| Crystal | Symmetry | Method | Result |
|---|---|---|---|
| PtIrPr | Imma | PBEsol | density 16.13 g/cm³; mean distance to the nearest neighbour 2.824 Å; lattice constant a 5.319 Å; lattice constant b 5.384 Å; lattice constant c 7.594 Å; mean distance from the Pr site to its 16 nearest neighbours 3.176 Å |
| RhAgRbKF6 | F-43m | PET-MAD-S 1.6 (machine-learned potential) | volume 16 Å³/atom |